First-principles data

monoclinic Sr2Pb [C2/m] / r2SCAN / B_0: 22 GPa
hexagonal LiMg2Cu3 [P63/mmc] / r2SCAN / magnetic moment per atom: 0.0 μ_B/atom
Li3Ba2NbN4 [Pnnm] / HSE06 / magnetic moment per atom: 0.0 μ_B/atom
Ba2Ta5Nb10O32 [P-1] / r2SCAN / magnetic moment per atom: 0.0 μ_B/atom
monoclinic Ag2Ni2Mn3FePd2(PO4)6 [C2] / r2SCAN+U / E_f: -2.0 eV atom⁻¹
orthorhombic perovskite strontium hafnate [Pnma] / r2SCAN / magnetic moment per atom: 0.0 μ_B/atom
orthorhombic Mg4HfN4 [Cmcm] / r2SCAN / B_0: 133 GPa
orthorhombic DyAlB4(221) surface [Cmmm] / r2SCAN / work function φ: 4.0 eV
hexagonal CsTiBO4 [P63mc] / r2SCAN / E_f: -2.8 eV atom⁻¹
AgAuZn2 [Fm-3m], (100) surface / r2SCAN / surface energy γ: 1.0 J m-2
orthorhombic BaBC7 [Amm2] / r2SCAN / B_0: 127 GPa
monoclinic LiZr3TaN6 [C2] / r2SCAN / E_f: -1.6 eV atom⁻¹